DFT results

| Compound | Space group | Case | Functional | Remark | ΔE relative to the Cm ordered structure (37% unlike pairs) [meV atom⁻¹] |
|---|---|---|---|---|---|
| InAl2B2As5 | P1 | P1 order with 63% unlike pairs | MN15 | doubtful: it includes the strain energy of another functional's geometry | -20.11 |
| MgCd3ZnS3Se2 | Cm | Cm order with 42% unlike pairs | HSE06 | - | -10.92 |